DFT results

We ran RPBE ΔSCF on r²SCAN+rVV10 geometries on a surface Ir atom (bonded to 9 Ir, and to 2 C of the adsorbate; 0.2 Å above the adsorbate-free surface's top heavy atom) beside intact adsorbed Ir(acac)3 on pristine Ir(111) (coverage 0.63 per nm²) (remark: its lab check passed, but had no case like this) and found that its Ir 4f7/2 core-level binding energy relative to E_F (calibrated against one experimental peak) is 60.70 eV and its Ir 4f7/2 binding energy shift relative to the substrate peak is -0.11 eV.